Calculations on the reactant complex of the gas-phase abstraction Cu(acac)2 + H → Cu(CH3C(O)CHC(CH2)O)(acac) + H2 (triplet; acac: acetylacetonate) with ωB97X-D3(BJ) yield an entropy with respect to the infinitely separated reactants (298 K, 1 bar) of -53.9 J/(mol K).
With PBEsol, we obtain for the band of the skeletal bend at CH bonded to two C and Hf (mixed with the skeletal bend at Hf bonded to five C and three N; bend of CH bonded to two C and Hf; the higher in wavenumber of 2 such; 2 modes per cell) at the reacting site after the step N-H* + HfCp(NMe2)3 → N-Hf(C5H5)(NMe2)2* + HNMe2 on β-Si$_3$N$_4$(0001) functionalized with NH$_2$ at 6.0/nm² and NH at 6.0/nm² (1.5 nm² cell) (remark: not checked against measurements; the product may have lower forms; rough, from few k-points) an IR intensity per cell summed over both in-plane directions of 2.1 km/mol.
With optB88-vdW on rev-vdW-DF2 geometries, we obtain for an ordered monolayer of the carboxylic acid C7H5F9O2 (R-COOH → RCOO* + H*, R = 1H,1H,2H,2H-perfluorohexyl, H* on a surface anion) on bare AlN(10-10) (3.24 molecules per nm², 1 per cell) (remark: not checked against measurements) a grafting energy per molecule from the vapour onto the ungrafted surface (favourable when negative) of -5.45 eV.
Calculations on wurtzite GaN with Zn on 16.7% of the cation sites and Hf on 16.7% of the cation sites ((0001) film at -2% biaxial strain, one quasi-random Ga32Zn8Hf8N48 cell, lowest unconstrained path found for polarization reversal in 48 formula units) with LDA (remark: not checked against measurements) yield a transition-state energy for polarization switching, relative to the initial polar state of 106.4 meV per formula unit.
Calculations on the reaction Si-O + H2O → Si-OH + H-O of one molecule with one Si-O bond in amorphous TiSi2O6 (at one 1.61 Å bond picked for a low transition state, with the attacked Si bonded to 4 O, and the leaving O to 1 Si and 2 Ti at angles of 111° and 138° to the bond) with r2SCAN+rVV10 (remark: this method missed its lab check on reaction energies; a learned potential made the glass; other bonds change too; the search is unsure in glasses with a metal; the attacked bond doesn't fully break; counted from a lower form of the glass) yield an E(product) − E(empty glass) − E(free molecule) of -0.49 eV.
With ωB97M-V/SMD//B3LYP-D4 with no outer waters, we obtain for the aqueous conversion of [CrO2(C3H3O4)(OH)] (tetrahedral, singlet, ligand bound by 1 carboxyl O, protonated at carboxyl O) to [CrO3(C3H4O4)] (tetrahedral, singlet, ligand bound by 1 carboxyl O, protonated at carboxyl O ×2) (balanced by liquid water; ligand, in any protonation state: malonate) (remark: not checked against measurements) a ΔG⦵ at 25 °C of 6.8 kJ mol⁻¹.
With RPBE on rescaled r2SCAN geometries, we obtain for an unsupported 1.28-nm-thick nanosheet with (100) faces, made of orthorhombic nickel monosilicide (NiSi) (Pnma, No. 62) (20 atomic layers, both faces Si-terminated and cut 0.87 Å above the next Ni layer, with 5.4 H atoms/nm² adsorbed in an ordered layer on the top face, 300 K, current along [001]) (remark: not checked against measurements) a ballistic conductance per unit width of 4.23 G₀/nm, a ballistic conductance per unit cross-sectional area of 0.252 ×10¹⁵ S/m², a ratio of ballistic conductance per cross-sectional area to that of the bulk of 0.515, a CRTA conductivity divided by the bulk value at identical τ of 0.312 and a ballistic conductance normalized to the clean-film value in the same crystallographic direction of 0.690.
Calculations on the band of the Si-O stretch of OH bonded to Si (2 modes per cell) at the reacting site before the step O-H* + HfCl4 → O-HfCl3* + HCl on α-quartz SiO2(0001) with 9.7 geminal silanols per nm² (1.4 nm² cell) with r2SCAN+rVV10 (remark: such values missed their lab check in r2SCAN+rVV10) yield a lowest harmonic frequency in the band of 937 cm⁻¹ and a harmonic vibrational frequency of the band's highest mode of 947 cm⁻¹.
Calculations on a Zn atom (bonded to 4 O at 1.94 to 2.11 Å) in In-Zn-O in the amorphous phase (In:Zn at. ratio 1:1) (defect-free, quenched sample 5) with r2SCAN with semicore states (remark: such values missed their lab check; a learned potential made the glass) yield a nuclear quadrupole coupling constant C_Q of ⁶⁷Zn of 19.4 MHz.
With r2SCAN, we obtain for missing N atom near the interface of a SiO$_2$ film on GaN(1$\bar{1}$00) (1.8 Å into the GaN from interface 2, at a site bonded to 4 Ga) (remark: one site in one model; the defect moves or rebonds away from this site; a charge may be bound only by the small cell; the same calculation in HSE06 missed its lab check) an E(+3/+1) − E$_V$, with E$_V$ of GaN of 0.53 eV.
Calculations on a C atom (in C12H15HfO; bonded to H, 2 C and Hf; one of 8 alike) of the adsorbed product of the step O-Hf(MeCp)2(OMe)* + H2O → O-Hf(MeCp)2(OH)* + MeOH (earlier: Hf(MeCp)2Me(OMe) binds at O-H and loses Me as CH4) on hydroxylated monoclinic HfO2(-111), with 2.3 terminal OH and 2.3 bridging OH per nm² (coverage 0.76 per nm²) with HSE06 ΔSCF on r2SCAN+rVV10 geometries (remark: not checked against measurements; the product may have lower forms) yield a core-level C 1s binding-energy shift (relative to C bonded to H, 2 C and Hf in gaseous Hf(MeCp)2Me(OMe), a mean over 4 such atoms) of -0.02 eV.
With LAK on r2SCAN geometries, we obtain for an O atom (bonded to 1 In and 2 Ga; 2.81 Å from the defect) at an O vacancy holding two H (charge +2; as one H on metal and a hydroxyl; the missing O was bonded to 3 Ga; nearest metals Ga at 2.0 Å, Ga at 2.1 Å, Ga at 2.3 Å, Ga at 2.8 Å and Ga at 3.1 Å) in In-Ga-O in the amorphous phase (In:Ga at. ratio 1:2) (remark: such values missed their lab check; a learned potential made the glass) a ¹⁷O quadrupole coupling constant (C_Q) of 5.58 MHz.